Simulation summary

According to DFT-PBE, Y2ScInN4 in R3m (+1% biaxial strain in the (11-20) plane) has a hole effective mass (harmonic mean over directions) of 0.443 m0, a ΔE vs. the undeformed cell of 2.779 meV/atom and an average in-plane stress (tensile positive) of 3.399 GPa.
At the GLLB-SC level, ScGaO3 in C2/m (remark: doubtful) shows a hole effective mass (harmonic mean over directions) of 1.580 m0.
According to DFT-r2SCAN, HfGeZrTiO8 in I-4 ((001) plane strained biaxially by +2.4%) (remark: doubtful) has a hole effective mass (harmonic mean over directions) of 2.403 m0.
At the optB88-vdW level, Pb2HfSnO6 in Pmm2 (remark: doubtful) shows a hole effective mass (harmonic mean over directions) of 0.715 m0.
At the revTPSS level, MgGeN2 in P21/c (+2% (010) biaxial strain, out-of-plane dimension fixed) (remark: doubtful) shows a hole effective mass (harmonic mean over directions) of 0.905 m0.
At the DFT-PBE level, NaLiNb2O6 in R3 shows a hole effective mass (harmonic mean over directions) of 2.916 m0.
At the DFT-PBE level, Ba3ZrSn2O9 in P4/mmm shows a hole effective mass (harmonic mean over directions) of 1.863 m0.
According to WC, Ba2ZnS3 in Pnma (-1.5% biaxial strain in the (001) plane) has a hole effective mass (harmonic mean over directions) of 0.726 m0, a ΔE vs. the undeformed cell of 3.286 meV/atom and an average in-plane stress (tensile positive) of -1.413 GPa.